Calculated properties

| Compound | Symmetry | System | Theory | Remark | Result |
|---|---|---|---|---|---|
| HfSn3O8 | Pmmm, orthorhombic | - | LDA | - | computed band gap 1.53 eV |
| LaNbS4 | P2/c, monoclinic | - | optB88-vdW | doubtful: it includes the strain energy of another functional's geometry | formation enthalpy -1.64 eV per atom |
| ordered MgSe0.25Te0.75 | Pm, monoclinic | - | HSE06 | - | computed band gap 2.91 eV |
| ZrSn | P4/mmm, tetragonal | - | BEEF-vdW | - | density of states within about 0.2 eV of the Fermi energy 0.537 states/eV per atom; orientationally averaged unscreened plasma frequency 5.053 eV; intraband plasma energy for polarisation parallel to the basal plane 5.435 eV; c-axis Drude plasma frequency 4.186 eV; bulk resistivity × MFP, directional mean 13.41 10⁻¹⁶ Ω m²; basal-plane resistivity scaling figure of merit (ρ_0λ) 11.88 10⁻¹⁶ Ω m² |
| ruthenium aluminide | Pmmn, orthorhombic | - | SOGGA | - | density of states within about 0.2 eV of the Fermi energy 1.031 states/eV per atom; average band velocity magnitude at E_F 3.234 10⁵ m/s |
| ordered TiGa0.5Al0.5 | Fm-3m, cubic | - | AM05+SOC | - | computed band gap 0.00 eV |
| AuAg4In | Pm | - | HSE06 | - | atomic volume 18.4 Å^3/atom |
| Ge3Sn6C | R3m, rhombohedral | at 1.5 GPa | HSEsol | - | density of states within about 0.2 eV of the Fermi energy 0.105 states/eV per atom |